Calculated properties

transition-state theory on rev-vdW-DF2//r²SCAN+rVV10 predicts that the reaction O-H* + MoCl5 → O-MoCl4* + HCl at a full inhibitor layer of benzenethiol (bound by PhSH + OH* → C6H5S* + H2O; 2.7 per nm²) on OH-terminated amorphous Al₂O₃ (7.2 OH nm⁻²) (supercell area 1.11 nm², p_gas = 10 Pa) (remark: not checked against measurements; from a constrained structure, not a true saddle; one patch of a glass that a learned potential made; the slab has a lower form; with estimated vibrations) has a log10 of the rate constant of the reaction from the adsorbed state in s⁻¹ (400 °C) of 0.3. transition-state theory on rev-vdW-DF2//r²SCAN+rVV10 predicts that the reaction [C2H5O]* + MoOCl4 → Cl* + [C2H5O]MoOCl3 at a full inhibitor layer of ethanol (bound by EtOH → C2H5O* + ½ H2; 6.7 per nm²) on bare TiN(100) (1.78 nm² cell, gas at 10 Pa) (remark: not checked against measurements; each molecule is taken to wait as the bound ion; from a constrained structure, not a true saddle; the adsorbed precursor is ionized, so this holds only at about one per cell; with estimated vibrations) has a log10 of the net rate per site in s⁻¹, ignoring competing reactions (250 °C) of -11.4, a log10 of the net rate per site in s⁻¹, ignoring competing reactions (400 °C) of -9.1 and a log10 of the net rate per site in s⁻¹, ignoring competing reactions (550 °C) of -7.8. r²SCAN gives an O atom (bonded to 1 Ga and 3 Zn; 3.72 Å from the defect) at interstitial H (charge -1; as a hydroxyl; nearest metals Zn at 2.6 Å, Ga at 2.7 Å, In at 2.7 Å, Zn at 2.8 Å and Ga at 2.8 Å) in amorphous InGaZnO₄ (remark: not checked against measurements; a learned potential made the glass; metals trap two of the electrons, and in HSE06 such forms are almost never as stable as charge +1; without the cell's charged background, about 0.2 eV higher per unit of positive charge; with the core hole its sign may differ) an initial-state O 1s binding-energy shift (relative to its element's mean in the defect-free film) of 0.42 eV and an initial-state O 1s binding-energy shift (relative to the same atom without the defect) of 0.23 eV. RPBE//r²SCAN+rVV10 gives the reaction O(surface) + 2 HCl(g) → 2 Cl(surface) + H2O(g) on initially clean, siloxane-terminated α-quartz SiO₂(0001) with 3.5 O/nm² replaced by Cl (2 Cl per O) (lateral cell area of 1.44 nm²) (remark: not checked against measurements; a rebuilt layer, which a real surface needn't reach) a mean reaction energy (from zero up to this coverage) of 0.09 eV and a mean reaction energy (from 2.8 per nm² up to this coverage) of -1.06 eV.